DFT results

Q: What does PBEsol give for K$_2$PbBr$_6$ (space group I4/m, tetragonal)?
A: The ΔE$_f$ is -1.19 eV/atom.

Q: What does SevenNet-0 (machine-learned potential) give for Ir$_7$In (space group Fm$\bar{3}$m, cubic)?
A: The ΔE$_f$ is 0.02 eV/atom.

Task: estimate the MACE-MPA-0 (machine-learned potential) result for Hf7Rh6 (space group R-3m).
Answer: ΔE$_f$ -0.71 eV/atom

Q: What does r²SCAN give for Ba2FeZnN (space group P4/mmm) (remark: not the ground state; doubtful)?
A: The ΔE$_f$ is -0.16 eV/atom.

Q: What does r²SCAN give for D03 Fe$_3$Ge (remark: doubtful)?
A: The ΔE$_f$ is -0.03 eV/atom.

Q: What does PBEsol give for K$_4$SnPb$_3$Br$_{12}$ (space group I4/m, tetragonal)?
A: The ΔE$_f$ is -1.33 eV/atom.

Q: What does LDA give for BaNiSe$_3$ (space group P6$_3$/mmc, hexagonal) (remark: doubtful: it includes the strain energy of another functional's geometry)?
A: The ΔE$_f$ is -0.95 eV/atom.

Q: What does PBEsol give for Sm$_2$Au$_2$In (space group Cmmm, orthorhombic)?
A: The ΔE$_f$ is -0.72 eV/atom.

Q: What does r²SCAN give for Ti$_2$CoPd$_3$Ge$_3$ (space group Amm2, orthorhombic) (remark: doubtful: it includes the strain energy of another functional's geometry)?
A: The ΔE$_f$ is -0.47 eV/atom.

Task: estimate the MS0 result for IrPt2Al4 (space group C2/m) (remark: doubtful: it includes the strain energy of another functional's geometry).
Answer: ΔE$_f$ -0.76 eV/atom

Task: estimate the r²SCAN result for Ti3Ni4 (space group I4/mmm).
Answer: ΔE$_f$ -0.32 eV/atom

Q: What does r²SCAN give for YGaS$_3$ (space group Pnma, orthorhombic)?
A: The ΔE$_f$ is -1.51 eV/atom.

Task: estimate the r²SCAN+D3(BJ) result for CBrN (space group I4mm, tetragonal).
Answer: ΔE$_f$ 0.41 eV/atom
Measurements on CBrN (Pmmn) find a formation enthalpy of 32.5 kcal/mol (298 K, alkaline hydrolysis calorimetry).

Task: estimate the r²SCAN result for Sr$_3$Cu$_2$Zn$_2$As$_4$ (space group P$\bar{3}$m1, trigonal).
Answer: ΔE$_f$ -0.89 eV/atom

Q: What does MS0 give for TaNi$_2$Al$_2$Ge (space group I4/mmm, tetragonal) (remark: doubtful: it includes the strain energy of another functional's geometry)?
A: The ΔE$_f$ is -0.44 eV/atom.

Q: What does WC give for rhombohedral CoLa$_2$MnO$_6$?
A: The ΔE$_f$ is -2.66 eV/atom.